r²SCAN+rVV10 gives a WSeS/SnSe$_2$ heterobilayer an adhesion energy of 15.1 meV/Å^2, an interlayer distance of 3.41 Å and an interface dipole of 0.0146 eV.
r²SCAN+rVV10 predicts that YOI on PbI2 has an adhesion energy of 9.02 meV/Å^2, an interlayer distance of 3.83 Å and an interface dipole of -0.0121 eV.
r²SCAN+rVV10 predicts that a MgCl$_2$/GaSe heterobilayer has an adhesion energy of 9.96 meV/Å^2, an interlayer distance of 3.48 Å and an interface dipole of -0.0875 eV.
r²SCAN+rVV10 predicts that a MoSeTe/PtS$_2$ heterobilayer has an adhesion energy of 16.0 meV/Å^2, an interlayer distance of 3.65 Å and an interface dipole of -0.171 eV.
r²SCAN+rVV10 gives a ZrS$_2$/PtTeSe heterobilayer an adhesion energy of 14.5 meV/Å^2, an interlayer distance of 3.32 Å and an interface dipole of 0.0632 eV.
r²SCAN+rVV10 predicts that a ZrSe$_3$/Cu$_2$WS$_4$ heterobilayer has an adhesion energy of 13.3 meV/Å^2, an interlayer distance of 3.39 Å and an interface dipole of -0.0705 eV.
r²SCAN+rVV10 gives a HfS$_2$/W$_{0.5}$Mo$_{0.5}$Se$_2$ heterobilayer an adhesion energy of 15.6 meV/Å^2, an interlayer distance of 3.45 Å and an interface dipole of 0.0612 eV.
r²SCAN+rVV10 predicts that SnS2 on GeS has an adhesion energy of 15.4 meV/Å^2, an interlayer distance of 3.29 Å and an interface dipole of 0.0714 eV.